La2AgSi3 [Fmmm] / optB88-vdW / electronic DOS in a window of about ±0.4 eV centered on the Fermi energy 0.430 states/eV per atom
Sc2Pd9Te [P4/mmm], Pt_Pd (site 4 of 4), doped with 11.1% platinum / rVV10 / electronic DOS in a window of about ±0.4 eV centered on the Fermi energy 0.708 states/eV per atom
SnPt11Al4 [Pm], far pair / r2SCAN / electronic DOS in a window of about ±0.4 eV centered on the Fermi energy 0.231 states/eV per atom
Heusler HfNi2Al [Fm-3m], Ga substituting for Hf, 1 in 8 / HSE06 / electronic DOS in a window of about ±0.4 eV centered on the Fermi energy 0.429 states/eV per atom
Pd6Ag2Cu3 [R-3m], Cd substituting for Pd (next to 3 Ag and 9 Pd), 5.56% Cd / r2SCAN-L / electronic DOS in a window of about ±0.4 eV centered on the Fermi energy 0.587 states/eV per atom
Ca2IrAgC [P4/mmm], Pb_Ag, 1 out of 6 / LDA / electronic DOS in a window of about ±0.4 eV centered on the Fermi energy 0.371 states/eV per atom
Ti5B6 [Cmmm], Ta_Ti (site 3 of 3), 1 out of 20 / PBEsol (remark: doubtful: the average over energy may be far from the value at the Fermi level itself, and can even change the other way) / electronic DOS in a window of about ±0.4 eV centered on the Fermi energy 0.452 states/eV per atom
La4Zn4SiGe3 [Imm2] / MGGAC / electronic DOS in a window of about ±0.4 eV centered on the Fermi energy 0.561 states/eV per atom